Computed values

| Crystal | Space group | Method | Calculated band gap E_g [eV] |
|---|---|---|---|
| K2BaNb2O7 | I4/mmm | DFT-r2SCAN | 1.91 |
| CdZnO2 | P21 | DFT-r2SCAN | 0.48 |
| SrThF6 | Fm-3m | DFT-HSE06 | 8.69 |
| Sb2O(SO4)2 | P41212 | DFT-HSE06 | 5.66 |
| AgCuAl2S4 | I-42m | DFT-HSE06 | 2.58 |
| Gd4CoCl5 | C2/m | DFT-HSE06 | 0.57 |
| ThZnAsN | R-3m | DFT-HSE06 | 1.36 |
| Li2YAsO | P4/mmm | DFT-HSE06 | 0.47 |
| C24H34O14 | P-1 | r2SCAN+rVV10 | 4.15 |
| AgAuNb2Se4 | P-3m1 | DFT-HSE06 | 0.00 |
| C20H24CuN18O8 | P-1 | DFT-HSE06 | 3.74 |
| Sc6SeS3 | P21/m | DFT-HSE06 | 0.00 |